{"compound": "CoBe5", "space_group": "F-43m, no. 216", "method": "OFR2", "density [g/cm³]": 3.57, "states at Fermi level [per eV per atom]": 0.47, "expt.": "CoBe5 (phase not stated): density = 3.446 g/cm³ (X-ray density)"}
{"compound": "Ag3AuSb4Te4", "space_group": "Pc, no. 7", "method": "r2SCAN+rVV10", "density [g/cm³]": 7.52, "energy above competing phases [meV/atom]": 46, "cohesive energy [eV/atom]": 2.92}
{"compound": "InGa3O6", "space_group": "Cm", "method": "DFT-r2SCAN", "density [g/cm³]": 5.97, "energy above competing phases [meV/atom]": 96, "cohesive energy [eV/atom]": 4.73}
{"compound": "SrPb4Te5", "space_group": "R-3m", "method": "r2SCAN+rVV10", "density [g/cm³]": 7.42, "energy above competing phases [meV/atom]": 7, "cohesive energy [eV/atom]": 3.48}
{"compound": "Pd2HfSe2S4", "space_group": "P-3m1, no. 164", "method": "r2SCAN+rVV10", "density [g/cm³]": 5.84, "energy above competing phases [meV/atom]": 68, "cohesive energy [eV/atom]": 4.46}
{"compound": "Ta3Al2", "space_group": "Cmmm, no. 65", "method": "DFT-r2SCAN", "density [g/cm³]": 11.72, "energy above competing phases [meV/atom]": 35, "cohesive energy [eV/atom]": 6.49, "states at Fermi level [per eV per atom]": 0.45}
{"compound": "RuOsB2", "space_group": "P-6m2", "method": "DFT-r2SCAN", "density [g/cm³]": 12.75, "energy above competing phases [meV/atom]": -1, "cohesive energy [eV/atom]": 7.01, "states at Fermi level [per eV per atom]": 0.23}
{"compound": "Be3As2 (beryllium arsenide)", "space_group": "I4_1/acd, no. 142", "system": "spin polarisation off", "method": "DFT-r2SCAN", "density [g/cm³]": 3.96, "cohesive energy [eV/atom]": 3.60}
{"compound": "CaSi2B2O8", "space_group": "P-3, no. 147", "method": "DFT-r2SCAN", "density [g/cm³]": 2.93, "energy above competing phases [meV/atom]": 19, "cohesive energy [eV/atom]": 6.55, "expt.": "CaSi2B2O8 (danburite, Pnma): density = 3 g/cm³ (single crystal)"}
{"compound": "PtAsP", "space_group": "P213", "method": "r2SCAN+rVV10", "density [g/cm³]": 9.99, "energy above competing phases [meV/atom]": 17, "cohesive energy [eV/atom]": 4.91}
{"compound": "NaYCd2Te2Se2", "space_group": "P-3m1, no. 164", "method": "r2SCAN+rVV10", "density [g/cm³]": 5.15, "energy above competing phases [meV/atom]": 78, "cohesive energy [eV/atom]": 3.50}
{"compound": "GeNbCl5F3", "space_group": "P-1, no. 2", "method": "r2SCAN+rVV10", "density [g/cm³]": 2.78, "energy above competing phases [meV/atom]": 34, "cohesive energy [eV/atom]": 3.97}
{"compound": "La5Y2Ga7O21", "space_group": "R3", "method": "DFT-r2SCAN", "density [g/cm³]": 6.93, "energy above competing phases [meV/atom]": 38, "cohesive energy [eV/atom]": 6.02}
{"compound": "Au4Zn3Al", "space_group": "R-3m, no. 166", "method": "DFT-r2SCAN", "density [g/cm³]": 13.37, "energy above competing phases [meV/atom]": 29, "cohesive energy [eV/atom]": 2.94, "states at Fermi level [per eV per atom]": 0.21}
{"compound": "Sc5Si2S3", "space_group": "Cmmm, no. 65", "method": "DFT-r2SCAN", "density [g/cm³]": 3.50, "energy above competing phases [meV/atom]": 2, "cohesive energy [eV/atom]": 5.46, "states at Fermi level [per eV per atom]": 0.40}
{"compound": "Ti2NbCdB4", "space_group": "P3m1, no. 156", "method": "DFT-r2SCAN", "density [g/cm³]": 6.27, "energy above competing phases [meV/atom]": 92, "cohesive energy [eV/atom]": 5.95, "states at Fermi level [per eV per atom]": 0.54}